Y₇ZrW₄N₁₆ (#2) | r2SCAN | energy by which FM order is favored over the best competing order -13 meV per magnetic atom
TiNbO₄ (#119) | r2SCAN (remark: the magnetic order is undecided) | energy by which FM order is favored over the best competing order 6 meV per magnetic atom
Mn₃Al₂Si₄ (#139) | r2SCAN (remark: the magnetic order is undecided) | energy by which FM order is favored over the best competing order 1 meV per magnetic atom
MnPdTe (#62) | r2SCAN | energy by which FM order is favored over the best competing order -94 meV per magnetic atom
CsTlNi₂Cr₃O₁₂ (#198) | r²SCAN+U (remark: the magnetic order is undecided) | energy by which FM order is favored over the best competing order -1 meV per magnetic atom
Nd₃Ni₂TaO₉ (#14) | r²SCAN+U (remark: 4f moments left out) | energy by which FM order is favored over the best competing order -50 meV per magnetic atom
MgMnV(BO₃)₂ (#34) | r2SCAN | energy by which FM order is favored over the best competing order -67 meV per magnetic atom